HSE06-D3(BJ)//r2SCAN+rVV10 run on amorphous SiO2 with 4.1 OH per nm², reaction O-H* + O-PO(OMe)2* → (O)2PO(OMe)* + MeOH (later ligand exchange; following O-H* + PO(OMe)3 → O-PO(OMe)2* + MeOH; the grafted P is bonded to one O of the surface), 1.45 nm² cell (remark: one patch of a glass that a learned potential made) finished: calculated gap of the thin slab with its surface states (before the step) = 7.28 eV, highest occupied level of the slab (before the step, relative to vacuum) = -8.69 eV, lowest unoccupied level of the slab (before the step, relative to vacuum) = -1.41 eV, calculated gap of the thin slab with its surface states (at the transition state) = 6.49 eV, calculated gap of the thin slab with its surface states (after the step, with any gaseous product gone) = 7.23 eV, highest occupied level of the slab (after the step, with any gaseous product gone, relative to vacuum) = -8.68 eV
r2SCAN ΔSCF on r2SCAN+rVV10 geometries run on clean c-TaN(100) with a distorted structure, C atom (bonded to N and 3 C; one of 2 alike) of intact adsorbed W(NtBu)2(NMe2)2, coverage 0.65 per nm² (remark: its lab check passed, but had no case like this; the thin slab distorts; the surface is metastable, as it has a lower form; the slab is probably too thin, so it may be 0.4 eV off; at best metastable, as a reacted form is lower; a bond of the surface opens; the hole is probably overscreened in this small cell; a charge-transfer final state, so the main line may lie higher) finished: core-level C 1s binding energy (from the Fermi level, calibrated to one measured line) = 286.81 eV
r2SCAN+rVV10 run on Si(100)-(2×1) with two F atoms per dimer, one at each end, surface Si atom (bonded to F and 2 Si, and to F of the adsorbate; 1.5 Å below the adsorbate-free surface's top heavy atom; one of 2 alike) beside reacted SF6 (split into F4S (with no bond to the surface) and 2 × F (on Si)), coverage 0.85 per nm² (remark: other products may be lower) finished: bond length Si-F = 1.60 Å, bond length Si-Si = 2.34 Å, bond length Si-F (to the adsorbate) = 1.58 Å
r2SCAN on HSE06 geometries run on monoclinic HfO2 (P21/c), F on O's site next to Ti on Hf's site, charge -1, spin 1, on the O site with 3 Hf at a mean 2.08 Å, about C1 symmetry, nucleus: Hf with 7 O at 2.07 to 2.27 Å, 3.31 Å from the atom with the most spin finished: net spin on the atom (in its Voronoi cell) = 0.017 electrons